* Ti₃Co₄Ga intermetallic [R-3m]: r²SCAN largest atomic moment 1.29 μB, magnetisation 0.34 T, size of the spin polarisation at Fermi level 100 %, lead of parallel spins over the best other order 67 meV per magnetic atom
* scandium cobalt silicide (ScCoSi) [Pnma]: r²SCAN largest atomic moment 0.62 μB, magnetisation 0.00 T, size of the spin polarisation at Fermi level 0.00 %, lead of parallel spins over the best other order -8 meV per magnetic atom